Calculated properties

compound & space group & theory & result \\
\hline
O₁₁Si₄V₂ & P1̄ & r²SCAN+U & enthalpy of formation -2.9 eV/atom \\
Al₄BaO₈Sr & Imm2 & the RPA on formation and cohesion (on r²SCAN's orbitals) & E_coh (RPA) 5.97 eV/atom; ACFDT-RPA formation energy -3.41 eV/atom \\
Ba₃Br₄Cl₂ & P1 & DFT (r2SCAN) & computed VBM–CBM gap 4.9 eV \\
CaO₆PbTi₂ & R3 & DFT (r2SCAN) & calculated density 6.11 g/cc; decomposition energy (negative if stable) 30 meV per atom; cohesive energy 6.10 eV/atom \\
F₆SnZn & Fm3̄m & DFT (r2SCAN) & calculated density 3.94 g/cc; cohesive energy 3.92 eV/atom \\
β-INZr & - & hybrid DFT (HSE06) & computed VBM–CBM gap 1.5 eV \\
GeNiO₂ & Pnma & hybrid DFT (HSE06) & computed VBM–CBM gap 3.1 eV \\
Al₃C₅Hf₃ & P6₃/mmc & DFT (r2SCAN) & volume per atom 12 A^3/atom \\